Simulation summary

Formula & Symmetry & Functional & Result \\
\hline
Ba2In4GaGe3 & P-4m2 & r²SCAN & absorptive part of the interband relative permittivity at 3 eV 17; absorptive part of the interband relative permittivity at 5 eV 5.4 \\
monoclinic BiRuAs & P21/c & r²SCAN & absorptive part of the interband relative permittivity at 0.5 eV 73; absorptive part of the interband relative permittivity at 0.75 eV 39; absorptive part of the interband relative permittivity at 1 eV 25; absorptive part of the interband relative permittivity at 1.25 eV 18; absorptive part of the interband relative permittivity at 1.5 eV 15; absorptive part of the interband relative permittivity at 2 eV 19 \\
orthorhombic Zn8Ni3Y3 & Immm & r²SCAN & absorptive part of the interband relative permittivity at 0.5 eV 126; absorptive part of the interband relative permittivity at 0.75 eV 65; absorptive part of the interband relative permittivity at 1 eV 42; absorptive part of the interband relative permittivity at 1.25 eV 33; absorptive part of the interband relative permittivity at 1.5 eV 24; absorptive part of the interband relative permittivity at 2 eV 17 \\
ZrNi6Si4 & P-6m2 & r²SCAN & absorptive part of the interband relative permittivity at 0.5 eV 49; absorptive part of the interband relative permittivity at 0.75 eV 38; absorptive part of the interband relative permittivity at 1 eV 23; absorptive part of the interband relative permittivity at 1.25 eV 22; absorptive part of the interband relative permittivity at 1.5 eV 22; absorptive part of the interband relative permittivity at 2 eV 18 \\
tetragonal La4Ba2As3O2 & I4/mmm & r²SCAN+rVV10 & absorptive part of the interband relative permittivity at 3 eV 9.5; absorptive part of the interband relative permittivity at 5 eV 8.1 \\
rhombohedral Ir3Se8 & R-3 & r²SCAN & absorptive part of the interband relative permittivity at 3 eV 17; absorptive part of the interband relative permittivity at 5 eV 11 \\
orthorhombic Au4Ti & Immm & r²SCAN & absorptive part of the interband relative permittivity at 0.5 eV 37; absorptive part of the interband relative permittivity at 0.75 eV 29; absorptive part of the interband relative permittivity at 1 eV 29; absorptive part of the interband relative permittivity at 1.25 eV 23; absorptive part of the interband relative permittivity at 1.5 eV 23; absorptive part of the interband relative permittivity at 2 eV 23 \\
tetragonal Zn2SrSi2 & I4/mmm & r²SCAN & absorptive part of the interband relative permittivity at 0.5 eV 8.8; absorptive part of the interband relative permittivity at 0.75 eV 6.0; absorptive part of the interband relative permittivity at 1 eV 6.8; absorptive part of the interband relative permittivity at 1.25 eV 8.8; absorptive part of the interband relative permittivity at 1.5 eV 13; absorptive part of the interband relative permittivity at 2 eV 23 \\